DFT results

According to B3LYP-D4/C-PCM with no outer waters, [Pd(C$_{3}$H$_{4}$N$_{2}$)(OH)(H$_{2}$O)$_{2}$]+ (solvent: water) (square planar, singlet, ligand bound by 1 ring N, protonated at ring N; ligand, in any protonation state: imidazole) has a bond distance between the palladium centre and the N donor in the ligand ring of 1.988 Å, a bond distance between palladium and the hydroxyl oxygen of 1.961 Å, a minimum Pd–O(H2O) bond distance of 2.104 Å and a maximum Pd–O(water) bond length of 2.113 Å.

According to ωB97M-V//ωB97X-D3(BJ), the dissociation of WCl$_{3}$ into WCl$_{2}$ and Cl in the gas phase (remark: not checked against measurements; a ground state's spin is unsure) has a bond dissociation energy (BDE) at 0 K of 4.46 eV.

According to binary-encounter-Bethe (BEB) theory on Hartree-Fock orbitals with an ωB97M-V threshold, gaseous GaMe3(NHMe2) (name: (dimethylamine)trimethylgallium) (remark: not checked against measurements) has a total electron ionization (EI) cross-section maximum of 20.4 Å² and an electron ionization (EI) cross-section peak energy of 74 eV.

At the r2SCAN+rVV10 level, the etch step *TiF2 + HF(g) → *TiF2-F + H (on 1 O) (HF splitting its H-F bond; once the site has reacted with 2 HF) on clean anatase TiO$_{2}$ (101) slab (surface area of 1.16 nm² per cell) shows a titanium-fluorine distance in the transition-state geometry, for the bond that forms of 2.46 Å, a fluorine-hydrogen distance in the transition-state geometry, for the bond that breaks of 1.02 Å and a lower-bound estimate of the imaginary harmonic frequency at the transition state of 81 cm⁻¹.